## monoclinic W3Zr3C5 in Cm, biaxially strained by -2% in the (001) plane
r2SCAN meta-GGA results
lattice parameter a: 5.415 angstrom
cell parameter along the b axis: 9.363 angstrom
unit-cell parameter c: 5.609 angstrom
crystallographic density D_x: 10.93 g/cm³
average nearest-neighbor distance ⟨d_NN⟩: 2.118 angstrom
shortest C–neighbor distance in the first coordination shell: 2.043 angstrom

## rhombohedral Zr6Ag7F31 in R-3, uniaxial strain ∥ [11-20]: -0.5%
r2SCAN meta-GGA results
conduction-band effective mass: 0.76 m_e

## YAgAl in C2/m
DFT (PBEsol) results
formation energy per atom: -0.4 eV/atom

## monoclinic AuGe4BiSb4 in P2, P = 3 GPa
DFT (PBEsol) results
volume: 23 Å³ per atom

## Ti2V2C3 in R3m, at 12 GPa
LAK results
remark: doubtful: the average over energy may be far from the value at the Fermi level itself, and can even change the other way
D(E) averaged from about 0.2 eV below to about 0.2 eV above E_F: 0.362 states/eV per atom

## tetragonal WOBr4 in I4, biaxially strained by -1.5% in the (001) plane
HSE06 hybrid DFT results
calculated bandgap: 1.7 eV

## In3PbBi in P21/m
mBEEF results
volume: 29 Å³ per atom

## Si4Ge3Sn in Amm2, at 2 GPa
GFN1-xTB (tight binding) results
calculated bandgap: 0.0 eV